Within r2SCAN+rVV10, CuPd(110)/ThO2(110) is found to have a separation between the metal and substrate slabs of 2.30 Å. W(110)/corundum-type Al2O3(0001) was studied in r2SCAN+rVV10, where its separation between the metal and substrate slabs equals 2.25 Å. Within r2SCAN+rVV10, TiAl(101)/Ti-ended PbTiO3(100) is found to have a separation between the metal and substrate slabs of 1.34 Å. Within r2SCAN+rVV10, Pt3Sn(111) on Ta2O5(100) (B-type pentoxide structure) is found to have a separation between the metal and substrate slabs of 2.15 Å. Pd(111)/rutile-type GeO2(110) was studied in r2SCAN+rVV10, where its separation between the metal and substrate slabs equals 1.91 Å. Pt(111) on TaN-ended Ta2N(10−11) (ε-Fe2N structure) was studied in r2SCAN+rVV10, where its separation between the metal and substrate slabs equals 1.93 Å. Within r2SCAN+rVV10, Pt(111)/CaF2(111) is found to have a separation between the metal and substrate slabs of 2.54 Å. Within r2SCAN+rVV10, Os(0001)/Al2SiO5(101) is found to have a separation between the metal and substrate slabs of 1.99 Å.